Within DD-RSH-CAM+SOC, SnZn₄S₅ (Imm2) is found to have a calculated Eg^dir of 1.959 eV.